Calculated properties

formula	system	functional	remark	result
Si(100)-(2×1) surface with every surface dimer terminated by one H per atom	etch step (*Si)2(*SiH)SiCl + Cl2(g) → (*Si)2SiCl2 + *SiHCl (Cl2 breaking the Si-Si dimer bond), 1.18 nm² cell	HSE06-D3(BJ)//r²SCAN+rVV10 with a CCSD(T) cluster correction	not checked against measurements	adsorption energy before reaction (negative if bound) -0.29 eV; reaction energy (from the separated reactants to the product) -3.46 eV
amorphous SiO<sub>2</sub> with a surface Si-CH<sub>3</sub> density of 4.1 nm⁻²	etch step (*O)2Si(CH3)2 + H2O(g) → (*O)2Si(CH3)(OH) + CH4(g) (H2O replacing CH3), at the Si that starts bonded to O at 1.64, O at 1.65, C at 1.84 and C at 1.85 Å, whose 1.85 Å bond breaks, 1.45 nm² cell	r²SCAN+rVV10	not checked against measurements; one patch of a glass that a learned potential made; one site of one small amorphous model	adsorption energy before reaction (negative if bound) -0.37 eV; reaction energy (from the separated reactants to the separated products, at the best site found) -1.90 eV